We ran HSE06 on r2SCAN geometries on an O atom (bonded to 2 In and 1 Ga; 3.35 Å from the defect) at an O vacancy with one H 2.0 Å away (charge -1; as H on metal; the missing O was bonded to 1 In and 2 Ga; the metals nearest to the vacant site are Ga at 1.5 Å, In at 1.6 Å, Ga at 2.3 Å, Ga at 3.3 Å and Zn at 3.6 Å) in amorphous indium gallium zinc oxide with an atomic ratio of In:Ga:Zn = 1:4:1 (remark: such values missed their lab check; a learned potential made the glass; metals trap two of the electrons, and in HSE06 such forms are almost never as stable as charge +1) and found that its ¹⁷O NMR quadrupolar coupling parameter C_Q is 5.86 MHz.

We ran r2SCAN+rVV10 on (La,Sc):ZrO<sub>2</sub>, tetragonal P42/nmc, 6.25% La plus 6.25% Sc cation-site substitution with compensating vacancies on 3.12% of O sites (stress-free, one quasi-random Zr28La2Sc2O62 cell) (remark: this method missed its lab check; the tetragonal cell is distorted, and is tetragonal only on average; the cell is held, and may deform if free; functionals disagree widely) and found that its average low-frequency dielectric constant at constant strain is 65.8, its lowest principal low-frequency permittivity at constant strain, electronic plus ionic is 26.6, its intermediate principal low-frequency dielectric constant at constant strain, ionic plus electronic is 65.2 and its largest eigenvalue of the static dielectric tensor at fixed strain is 105.7.

When a Ti atom (bonded to 1 O at 1.84 Å and 5 N at 2.10 to 2.22 Å; bonded to the added O; in the electrode's outer plane) at interstitial O (1.8 Å into the amorphous SiO2 from the electrode's outer plane) in a stack of amorphous SiO<sub>2</sub> capacitor with TiN(001) electrodes and 1.7 excess O atoms per nm² is calculated with LAK ΔSCF on r2SCAN geometries (remark: atoms' shifts narrowly missed their lab check; one small model of the interface), the E<sub>B</sub>(Ti 2p, with defect) − E<sub>B</sub>(Ti 2p, same atom without defect) is 0.63 eV.

When the recoil ejection of AlF from the surface of fluorinated α-phase Al<sub>2</sub>O<sub>3</sub>(1-102), 8.2 terminal and 8.2 bridging fluorine atoms per square nanometre (kick along the outward normal to the group AlF as a whole with ligands that it shared with its neighbours, which has 5 Al-O and 2 F-Al bonds to the surface and whose Al lies 3.19 Å below the highest atom, 1.22 nm² cell at 0 K, one trajectory after a recoil of 21.16 eV, the departing fragment being the kicked atoms with any ligands that hung on them, less any that have broken away) is calculated with r2SCAN molecular dynamics, the perpendicular kinetic energy of the ejecting fragment, t = 59.94 fs is 4.13 eV, the perpendicular kinetic energy of the ejecting fragment, t = 72.04 fs is 2.97 eV, the perpendicular kinetic energy of the ejecting fragment, t = 87.09 fs is 2.47 eV, the perpendicular kinetic energy of the ejecting fragment, t = 105.87 fs is 1.47 eV, the perpendicular kinetic energy of the ejecting fragment, t = 122.83 fs is 2.03 eV and the perpendicular kinetic energy of the ejecting fragment, t = 140.15 fs is 1.14 eV.

We ran HSE06 ΔSCF on r2SCAN+rVV10 geometries on a surface Ga atom (bonded to 5 O; 1.7 Å below the adsorbate-free surface's top heavy atom) beside reacted SiF4 (split into F3Si (on Ga and O) and F (on Ga)) on clean β-Ga<sub>2</sub>O<sub>3</sub>(010) slab (coverage 0.73 per nm²) (remark: its lab check passed, but had no case like this; the surface is metastable, as it has a lower form; other products may be lower) and found that its gallium 2p3/2 core-electron binding energy shift (ΔCEBE) from the same level in the substrate is 0.81 eV.

When a surface O atom (bonded to 4 La; 0.8 Å below the adsorbate-free surface's top heavy atom) beside reacted HF (split into F (on La) and H (on O)) on clean (0001) surface of hexagonal La<sub>2</sub>O<sub>3</sub> (coverage 0.83 per nm²) is calculated with r2SCAN ΔSCF on r2SCAN+rVV10 geometries (remark: its lab check passed, but had no case like this; the substrate's O line converged slowly; other products may be lower), the O 1s CLS in the initial-state approximation, relative to the substrate peak is -0.21 eV.

When a Si atom (bonded to 2 O at 1.61 to 1.63 Å and 2 Si at 2.31 to 2.34 Å; bonded to the added O; 0.6 Å into the Si from the interface) at interstitial O (charge 0; 2.0 Å into the Si from the interface) in a stack of SiO<sub>2</sub>/Si(110) is calculated with HSE06 ΔSCF (remark: atoms' shifts narrowly missed their lab check; one small model of the interface; the frozen core made Si's shifts 12% too large in test molecules), the E<sub>B</sub>(Si 2p, with defect) − E<sub>B</sub>(Si 2p, same atom without defect) is 0.59 eV.

When the Ti<sub>Hf</sub>-Li<sub>i</sub> associate in m-HfO<sub>2</sub> (net spin 0 μB at charge +1 and 1 μB at charge 0) is calculated with HSE06 (remark: the host also self-traps holes; such energies were too low in their lab check), the vertical emission energy for radiative hole capture at charge state 0 is 2.35 eV and the E<sub>opt</sub> (vertical), hole photoionization to the valence band from charge +1 is 4.48 eV.

When an O atom (bonded to 1 In and 2 Ga at 1.82 to 2.15 Å) in amorphous indium gallium oxide with an atomic In:Ga ratio of 1:1 (defect-free, quenched sample 5) is calculated with HSE06 on r2SCAN geometries (remark: such values missed their lab check; a learned potential made the glass), the ¹⁷O NMR quadrupolar coupling parameter C_Q is 5.41 MHz.

We ran r2SCAN on r2SCAN+rVV10 geometries on a C atom (in CF2; bonded to 2 F, and to O and Si of the surface) of reacted CF2 (inserted into a surface Si-O bond) on F-terminated amorphous SiO<sub>2</sub> (4.1 F nm⁻²) (coverage 0.69 per nm²) (remark: one small patch, and a learned potential made the glass; the surface is metastable, as it has a lower form; other products may be lower) and found that its Bader charge on C in the ground state is 1.20 e, its Bader charge of C with the core hole (hole charge included) is 0.55 e and its screening electrons gained by the adsorbate with the core hole (Bader count, which overstates charge transfer) is 0.82.

When chlorine substituting for oxygen in amorphous indium gallium zinc oxide (In:Ga:Zn = 1:1:2) (at an O site originally bonded to In at 2.04 Å, Zn at 2.07 Å, Zn at 2.10 Å, In at 2.17 Å) is calculated with HISS (remark: a learned potential made the glass; not checked against measurements; one site in one model; includes a lasting rearrangement of the glass), the Fermi level, counted upwards from the conduction band minimum, at which the ion takes two electrons and parts into a neutral O vacancy and a distant ion (charge +1) is 0.50 eV.

When the first intermediate species in the mechanism by which HF<sub>2</sub>⁻ splits the Si–Ge linkage of Si(GeH<sub>3</sub>)(OH)F–GeH<sub>3</sub> (a molecular cluster model of SiGe) in water (3 further explicit waters, etchant at 1 mol/L, associative path; at this point: adduct) is calculated with ωB97M-V/SMD//B3LYP-D4, the WBI(Si–Ge_leaving) is 0.89, the intrinsic atomic orbital (IAO) charge on the Si center is 1.25 e and the IAO partial charge of the leaving germanium atom is 0.13 e.

When the reaction Al(CH3CH(CH2)CH3)2(CH3)* → Al(CH3CH(CH2)CH3)2* + CH3* on Al-terminated D023-ZrAl3(110) is calculated with harmonic transition-state theory on r2SCAN+rVV10//rev-vdW-DF2 (remark: the same calculation in rev-vdW-DF2 missed its lab check on barriers), the log10 of the forward rate constant in s⁻¹ at 200 °C is 12.1, the log10 of the forward rate constant in s⁻¹ at 300 °C is 12.3, the log10 of the forward rate constant in s⁻¹ at 400 °C is 12.3, the log10 k<sub>b</sub> (s⁻¹ per site, unit coverages) at 300 °C is 11.0 and the log10 of the reactive sticking probability at 300 °C is 0.0.

We ran PBEsol ΔSCF on r2SCAN+rVV10 geometries on an F atom (bonded to Si, and to Zr of the surface; one of 2 alike) of intact adsorbed SiF4 on ZrO<sub>2</sub>(-111) (monoclinic, hydroxylated, bridging OH at 4.5 nm⁻²) (coverage 0.75 per nm²) (remark: its lab check passed, but had no case like this; a bond of the surface opens) and found that its F 1s BE (vs. E<sub>vac</sub> of the adsorbate-free surface, one-point calibration to experiment) is 690.13 eV.

When the Mg<sub>i</sub> defect in Bi<sub>3</sub>SbTe<sub>6</sub> (R-3m, no. 166) (an ordered alloy) is calculated with HSE06 (remark: a further charge may be stable; a lower state may be missing; this method missed its lab check), the highest stable defect charge state is 2 e and the lower limit of the stable charge states is 0.00 e.

We ran r2SCAN on one Ni interstitial in organosilicate glass (SiCOH) with one CH3 per Si (charge 0, mean over cells' lowest sites) (remark: this method missed its lab check; the glass is a bond-switching model) and found that its nearest-neighbor distance of Ni is 1.72 Å.

We ran r2SCAN molecular dynamics on the recoil ejection of ZnF from the surface of initially bare wurtzite ZnO(10-10), then modified (O replaced by 2 F: 4.5 per nm²) (kick along the outward normal to the group ZnF as a whole with ligands that it shared with its neighbours, which has 1 Zn-O, 4 Zn-F and 1 F-Zn bonds to the surface and whose Zn lies 0.88 Å below the highest atom, 1.34 nm² cell at 0 K, one trajectory after a recoil of 7.219 eV, the departing fragment being the kicked atoms with any ligands that hung on them, less any that have broken away) (remark: may be off, as the trajectory didn't conserve energy well) and found that its maximum restoring force on the departing fragment is 2.75 eV/Å and its vertical rise of the escaping fragment at the force maximum is 2.12 Å.

We ran PBEsol on rescaled r2SCAN geometries on a self-supporting film (orientation (001), thickness 0.7 nm) of Pt<sub>2</sub>Si (I4/mmm, no. 139) (5 atomic layers, both faces Si-terminated, 300 K, current along [010]) (remark: not checked against measurements) and found that its ballistic conductance per unit width at E − E<sub>F</sub> = -0.2 eV is 4.66 G₀/nm, its ballistic conductance per unit width at E − E<sub>F</sub> = -0.1 eV is 6.19 G₀/nm, its ballistic conductance per unit width at E − E<sub>F</sub> = +0.1 eV is 5.65 G₀/nm and its ballistic conductance per unit width at E − E<sub>F</sub> = +0.2 eV is 5.51 G₀/nm.

When an extra Cl atom in amorphous Ru37Ta37N26 (in one cell, at the most stable site, with nearby atoms Ru 2.43, Ta 2.49, Ta 2.52, Ta 2.86, Ta 3.05, Ta 3.11 Å away) is calculated with r2SCAN (remark: a most stable site has a host atom moved to another place, and a lower one may have been missed; a learned potential made the glass), the lowest of the three local vibrational mode (LVM) frequencies of Cl in the frozen host is 196 1/cm, the intermediate of the three vibrational eigenfrequencies of the Cl atom in a static host is 234 1/cm and the ν<sub>max</sub> of the three Cl modes (host fixed) is 323 1/cm.

We ran rev-vdW-DF2//r2SCAN+rVV10 on the reaction O-H* + Sn(dmamp)2 → O-Sn(dmamp)* + Hdmamp (first ligand exchange; dmamp = 1-dimethylamino-2-methyl-2-propoxo) on hydroxylated rutile SnO2(110), with 4.7 terminal OH and 4.7 bridging OH per nm² (1.29 nm² cell) (remark: r2SCAN+rVV10 missed its lab check on barriers; a lower path may exist; crowded by its periodic images; sensitive to the slab's thickness) and found that its activation barrier from the adsorbed state is 0.55 eV, its E<sub>TS</sub> − E(separated reactants) is -1.12 eV, its reverse barrier height with respect to the products in their adsorbed state is 0.10 eV and its overall energy barrier including desorption (largest rise from any state to a later one) is 0.95 eV.

When the C<sub>i</sub> defect in Nb<sub>2</sub>N (P-31m, no. 162) (most stable site, C takes a site of N and pushes that atom out, C next to 6 Nb, host N displaced off the lattice sites, C taken from CH4 with release of H2) is calculated with r2SCAN (remark: not checked against measurements; the lowest interstitial has a host atom off its site, which may take a high barrier to reach; in the undisturbed crystal it would dissolve less, bind to vacancies more strongly and perhaps move faster), the energy of solution ΔE<sub>sol</sub> (ZPE not included) is 0.75 eV and the E<sub>sol</sub> (with ZPE) is 0.20 eV.

We ran r2SCAN on a Zn atom (bonded to 5 O; 3.53 Å from the defect) at an O vacancy (charge 0; the missing O was bonded to 2 Ga and 1 Zn; nearest metals Ga at 1.5 Å, Ga at 1.6 Å, Zn at 1.9 Å, Ga at 3.5 Å and Zn at 3.5 Å) in amorphous In-Ga-Zn oxide (In:Ga:Zn = 1:3:2) (remark: not checked against measurements; a learned potential made the glass; with the core hole its sign may differ) and found that its Zn 1s binding energy shift in the initial-state approximation, relative to the Zn mean in the pristine film is -0.04 eV and its initial-state contribution to the Zn 1s binding energy shift, referenced to the same atom with no defect present is -0.11 eV.

When a 6-layer stack of MoS2 in AbA CaC AbA BcB AbA BcB stacking (sites lettered from the bottom, anions in capitals) is calculated with r2SCAN+rVV10 (remark: not checked against measurements), the avg. ESP at layer 2 atoms minus avg. ESP at layer 1 atoms (bottom-up numbering) is 61.3 mV, the interlayer charge transfer (electrons moving from layer 1 up to layer 2) is -1.80 ×10¹² cm⁻², the avg. ESP at layer 3 atoms minus avg. ESP at layer 2 atoms (bottom-up numbering) is -54.9 mV, the interlayer charge transfer (electrons moving from layer 2 up to layer 3) is 1.78 ×10¹² cm⁻², the avg. ESP at layer 4 atoms minus avg. ESP at layer 3 atoms (bottom-up numbering) is -55.2 mV and the interlayer charge transfer (electrons moving from layer 3 up to layer 4) is 1.79 ×10¹² cm⁻².

When the reaction Ti(N(CH3)2)2(NH2)Cl* + H* → Ti(N(CH3)2)2(NH2)* + HCl* on N/Ti-terminated TiN(100) is calculated with harmonic transition-state theory on RPBE//rev-vdW-DF2 (remark: the saddle is only one stage's, and another may be higher; freeing the products takes more than this barrier; DFT didn't follow the whole path; a reactant or product has no intact minimum), the log₁₀(k<sub>1</sub>/s⁻¹), forward step, per site with θ = 1 for each adsorbed reactant, T = 200 °C is -10.0, the log₁₀(k<sub>1</sub>/s⁻¹), forward step, per site with θ = 1 for each adsorbed reactant, T = 300 °C is -5.7 and the log₁₀(k<sub>1</sub>/s⁻¹), forward step, per site with θ = 1 for each adsorbed reactant, T = 400 °C is -2.8.

We ran PBE0-D3(BJ)//ωB97X-D3(BJ) on the gas-phase dissociative ionization e⁻ + SH(NMe2) → SH + NMe2⁺ (rearranged) + 2 e⁻ (remark: not checked against measurements) and found that its reaction threshold energy from thermochemistry at 0 K is 8.32 eV.

We ran harmonic transition-state theory on optB88-vdW//rev-vdW-DF2 on the reaction MoCp2* + H* → Mo(Cp)* + CpH* on Si-terminated Mo5Si3(110) (remark: the same calculation in rev-vdW-DF2 missed its lab check on barriers; the saddle is only one stage's, and another may be higher; the barrier may be far too high, as the path may not begin at the reactant's lowest pose; DFT didn't follow the whole path; the saddle is mainly another motion than the bond's breaking) and found that its log₁₀(k<sub>1</sub>/s⁻¹), forward step, per site with θ = 1 for each adsorbed reactant, T = 200 °C is -9.5, its log₁₀(k<sub>1</sub>/s⁻¹), forward step, per site with θ = 1 for each adsorbed reactant, T = 300 °C is -5.6, its log₁₀(k<sub>1</sub>/s⁻¹), forward step, per site with θ = 1 for each adsorbed reactant, T = 400 °C is -2.9 and its log10 k<sub>b</sub> (s⁻¹ per site, unit coverages) at 300 °C is -11.3.

We ran HSE06 ΔSCF on a Si atom (bonded to 1 O at 1.62 Å, 2 N at 1.70 to 1.77 Å and 1 S at 2.12 Å; bonded to the added S; 3.6 Å into the amorphous Si4O5N2 from the interface) at an N dangling bond (backed by two Si) with S in place of the N (charge 0; 4.0 Å into the amorphous Si4O5N2 from the interface) in a stack of Si<sub>4</sub>O<sub>5</sub>N<sub>2</sub>/Si(001) (remark: atoms' shifts narrowly missed their lab check; one small model of the interface; the frozen core made Si's shifts 12% too large in test molecules; includes this model's interface dipole) and found that its Si 2p binding energy minus its mean over interior atoms of the silicon without the defect is 2.83 eV.

We ran rev-vdW-DF2 on SiH<sub>4</sub> on the Co/Si-terminated (100) surface of CoSi at an initial CH<sub>2</sub>CHCH<sub>2</sub> coverage of 3.4 nm⁻² (1.17 nm² cell) (remark: this method missed its lab check on clean surfaces; the layer rearranges into a higher form than its reference, and a lower one may exist; it may split as it lands) and found that its ΔE<sub>ads</sub> (negative for stable adsorption) is -0.77 eV and its adsorption energy relative to that on the clean surface (positive = destabilized) is 0.30 eV.

When Cl-doped GaN (P63mc, 6.25% of N sites substituted, 2.7×10²¹ cm⁻³) (periodic array of neutral dopants, at the undoped r2SCAN lattice, no spin-orbit coupling) is calculated with HSE06 on r2SCAN geometries (remark: not checked against measurements; the structure may be peculiar to so small a cell), the theoretical average energy of the dopant-induced band in the gap above E<sub>v</sub> is 2.72 eV, the theoretical energy of the in-gap impurity band bottom with respect to the valence band edge is 1.88 eV, the theoretical upper limit of the impurity-induced band of gap states above the valence band maximum (VBM) is 3.07 eV, the electron occupancy of the impurity band in the bandgap is 100 %, the Cl site-projected character of the impurity band (IB) within the bandgap is 1 % and the contribution of the atoms neighboring Cl to the in-gap impurity band is 45 %.

When In at the Σ17 (530)[001] symmetric tilt grain boundary in bcc Mo (one solute atom per 0.87 nm²) is calculated with r2SCAN (remark: not checked against measurements), the surface segregation energy from a substitutional site in bulk Mo, solute at its most stable site on either fracture surface (negative if bound) is -2.80 eV.

We ran HSE06 on r2SCAN geometries on a Zn atom (bonded to 3 O and 1 H; to 4 O without the defect; 1.79 Å from the defect) at an O vacancy holding one H (charge +1; as H on metal; the missing O was bonded to 1 In, 1 Ga and 1 Zn; nearest metals Ga at 1.9 Å, Zn at 1.9 Å, In at 2.2 Å, Ga at 3.5 Å and Ga at 3.5 Å) in a-InGaZnO<sub>4</sub> cooled at a rate of 3 × 10¹² K/s (remark: such values missed their lab check; a learned potential made the glass) and found that its ⁶⁷Zn quadrupolar coupling constant C_Q is 18.9 MHz.

When a slab model of the tetragonal Hf<sub>0.5</sub>Zr<sub>0.5</sub>O<sub>2</sub> (112) surface (P42/nmc, free-standing, 8 cation layers) (indexed on a 3.6 × 3.6 × 5.2 Å cell, Hf and Zr in alternate planes, with 1 HCl taken up on each face per 37 Å² cell) is calculated with PBEsol on r2SCAN+rVV10 geometries (remark: not checked against measurements), the relative energy of the parent bulk polymorph, referenced to bulk monoclinic P21/c is 106.6 meV per cation.